First-principles data

According to HSE06 + one-dimensional multiphonon theory, tin on a lattice site adjacent to interstitial carbon in diamond cubic Si in Fd3̄m, no. 227 (net spin 0 μB at charge 0 and 1 μB at charge -1) (remark: such values missed their lab check badly, and real capture can be far faster) has a direct multiphonon-emission cross section for conduction-band electron capture at room temperature, q = 0 of 3.4e-14 cm², a direct multiphonon-emission cross section for conduction-band electron capture at 150 K, q = 0 of 6.2e-14 cm², a direct multiphonon-emission cross section for conduction-band electron capture at 450 K, q = 0 of 2.3e-14 cm², an electron capture coefficient Cn at room temperature by direct multiphonon capture, initial charge state 0 of 7e-07 cm³/s and a local Arrhenius activation energy of the electron-capture cross-section σn at about 300 K, trap charge 0 before capture of -0.02 eV.
At the r2SCAN+rVV10 level, non-polar orthorhombic (Pbcn) HfO2 with Ti on 12.5% of the cation sites (clamped to the polar phase's (001) plane at 0% biaxial strain, in its own lowest orientation, one quasi-random Hf28Ti4O64 cell) shows an average volume per cation of 36.16 Å^3 and a mean biaxial stress (tension positive) of 5.9 GPa.
According to LC-ωPBE-D3(BJ)/SMD//B3LYP-D4 with no outer waters, the aqueous conversion of [MoO2(C2HO4)2(H2O)] (distorted octahedral, singlet, ligand bound by 3 carboxyl O, protonated at carboxyl O ×2) to [MoO2(C2HO4)2(H2O)2] (octahedral, singlet, ligand bound by 2 carboxyl O, protonated at carboxyl O ×2) (balanced by liquid water; ligand, in any protonation state: oxalate) (remark: not checked against measurements) has a standard free energy change ΔG° at 25 °C of 17.1 kJ/mol.
At the ωB97M-V/C-PCM//B3LYP-D4 level, aqueous H₂O₂ with HCl oxidizing the Ge-Ge bond of the germanium model cluster GeH(OH)₂-GeH₃ (3 further explicit waters, etchant at 1 mol/L, its parts already together, multistep oxidation) (remark: this method missed its lab check) shows a reactant-complex free energy at 25 °C, referenced to the free reactants of 8.2 kJ/mol, a ΔG(separated reactants → TS1) for Ge-O formation with 2 H transfers at 25 °C of 53.9 kJ/mol, a Gibbs free energy of the intermediate (adduct) relative to the separated reactants at 25 °C of 30.7 kJ/mol and a ΔG of the product complex vs. separated reactants (25 °C) of -369.8 kJ/mol.